Ti<sub>3</sub>Pt (Pm-3n) (ε<sub>biax</sub> = -2% in the (111) plane) was studied in HSE06 (remark: without LO-TO splitting), where its highest zone-center phonon frequency equals 319 cm⁻¹. Within r2SCAN, LiAu2SbS4 (I-4) (on the lattice of LiAg2SbS4) (remark: without LO-TO splitting) is found to have a highest zone-center phonon frequency of 339 cm⁻¹. Zn<sub>2</sub>Pb<sub>3</sub>Te<sub>5</sub> (I-4m2) was studied in PBEsol (remark: without LO-TO splitting), where its highest zone-center phonon frequency equals 169 cm⁻¹. V<sub>5</sub>Cu (Cmmm) was studied in HISS (remark: without LO-TO splitting), where its highest zone-center phonon frequency equals 291 cm⁻¹. Lu2Pb2O7 (Fd-3m) was studied in r2SCAN (remark: without LO-TO splitting), where its highest zone-center phonon frequency equals 665 cm⁻¹. Within PET-MAD-S 1.6 (machine-learned potential), Zn2Si (Fm-3m) (remark: without LO-TO splitting) is found to have a highest zone-center phonon frequency of 211 cm⁻¹. MoPd<sub>3</sub> (R-3m) (shear strain of +6.75% between the [1-100] and [11-20] directions) was studied in HSE06 (remark: without LO-TO splitting), where its highest zone-center phonon frequency equals 243 cm⁻¹. ordered In<sub>0.75</sub>Ga<sub>0.25</sub>S (Cmcm) was studied in SevenNet-0 (machine-learned potential) (remark: without LO-TO splitting), where its highest zone-center phonon frequency equals 326 cm⁻¹. Within PBEsol, RbCdAs (P4/nmm) (remark: without LO-TO splitting) is found to have a highest zone-center phonon frequency of 170 cm⁻¹. ScInO<sub>2</sub> (P6<sub>3</sub>/mmc) was studied in PBEsol (remark: without LO-TO splitting), where its highest zone-center phonon frequency equals 560 cm⁻¹. Ge2BiSbSe5 (R3m) was studied in LDA (remark: without LO-TO splitting), where its highest zone-center phonon frequency equals 218 cm⁻¹. Within SevenNet-l3i5 (machine-learned potential), V2Co3 (I4/mmm) (at 16 GPa) (remark: without LO-TO splitting) is found to have a highest zone-center phonon frequency of 320 cm⁻¹.